Computed values

[r2SCAN+rVV10] monoclinic F4 O2 Zn2 [C2/m]: electron effective mass m* = 5.90 m0
[r2SCAN+U] Na2NiCrF7 [Imma]: electron effective mass m* = 7.40 m0
[r2SCAN+rVV10] K2AgP [Cmcm]: electron effective mass m* = 0.39 m0
[r2SCAN+U] triclinic Ca1 O12 V4 Zn3 [P-1]: electron effective mass m* = 3.70 m0